{"formula": "La2RhSn4", "sg": "No. 38", "xc": "optB88-vdW", "density of states within about 0.2 eV of the Fermi energy [states/eV per atom]": 0.528}
{"formula": "Y2FeC2", "sg": "C2/m", "case": "(001) surface, 22.5 Å film", "xc": "HSE06 hybrid DFT", "density of states within about 0.2 eV of the Fermi energy [states/eV per atom]": 0.251, "near-E_F spin polarization [%]": -19.84, "maximum site-projected spin moment [μ_B]": 2.194}
{"formula": "InVCGe", "sg": "No. 160", "case": "2D form, layer count 1", "xc": "rev-vdW-DF2", "density of states within about 0.2 eV of the Fermi energy [states/eV per atom]": 0.481}
{"formula": "Mg4Pd3Au", "sg": "R-3m", "xc": "DFT (PBEsol)", "density of states within about 0.2 eV of the Fermi energy [states/eV per atom]": 0.339}
{"formula": "RuNi8 (100) surface", "sg": "No. 139", "case": "slab thickness = 11.2 Å", "xc": "HSE06 hybrid DFT", "remark": "doubtful: the cells may be in different spin or electronic states, so their differences needn't come from the stated change", "density of states within about 0.2 eV of the Fermi energy [states/eV per atom]": 0.254, "near-E_F spin polarization [%]": -13.23}
{"formula": "neptunium diarsenide (NpAs2)", "sg": "No. 129", "measured": "ordered moment = 1.45 μB (single crystal, for Np, ferromagnetic phase below 18 K, moments along c, neutron diffraction)", "xc": "PBEsol+SOC", "density of states within about 0.2 eV of the Fermi energy [states/eV per atom]": 1.669, "maximum site-projected spin moment [μ_B]": 2.438, "largest orbital moment magnitude on any atom [μ_B]": 2.591}
{"formula": "CaRuRhAs2", "sg": "I-4m2", "case": "(100) surface, 6.1 Å film", "xc": "MS-B86bl", "density of states within about 0.2 eV of the Fermi energy [states/eV per atom]": 0.421}
{"formula": "GaAlNAs", "sg": "No. 17", "xc": "TM", "density of states within about 0.2 eV of the Fermi energy [states/eV per atom]": 0.169}
{"formula": "ZrTaSi (100) surface", "sg": "No. 129", "case": "slab thickness = 3.8 Å", "xc": "r2SCAN meta-GGA", "density of states within about 0.2 eV of the Fermi energy [states/eV per atom]": 0.980}
{"formula": "La4Pd2Ag5 (100) surface", "sg": "No. 10", "case": "slab thickness = 7.4 Å", "xc": "HSE06 hybrid DFT", "density of states within about 0.2 eV of the Fermi energy [states/eV per atom]": 0.522}
{"formula": "1T-titanium disulfide", "xc": "DFT-LDA", "density of states within about 0.2 eV of the Fermi energy [states/eV per atom]": 0.180, "mean Fermi speed [10⁵ m/s]": 2.866}
{"formula": "ZrNiGe (100) surface", "sg": "No. 129", "case": "slab thickness = 13.3 Å", "xc": "HSE06 hybrid DFT", "density of states within about 0.2 eV of the Fermi energy [states/eV per atom]": 0.507}
{"formula": "Au4In2SnSb (100) surface", "sg": "No. 139", "case": "slab thickness = 8.4 Å", "xc": "HISS", "remark": "doubtful", "density of states within about 0.2 eV of the Fermi energy [states/eV per atom]": 0.340}
{"formula": "Zr3GeO (110) surface", "sg": "No. 63", "case": "slab thickness = 10.1 Å", "xc": "r²SCAN+D3(BJ)", "density of states within about 0.2 eV of the Fermi energy [states/eV per atom]": 0.669}
{"formula": "Zr8C3N2", "sg": "C2/m", "case": "(110) surface, 11.1 Å film", "xc": "DFT (PBEsol)", "density of states within about 0.2 eV of the Fermi energy [states/eV per atom]": 0.691}
{"formula": "HfPtSi (010) surface", "sg": "No. 11", "case": "slab thickness = 7.8 Å", "xc": "r²SCAN+SOC", "density of states within about 0.2 eV of the Fermi energy [states/eV per atom]": 0.547}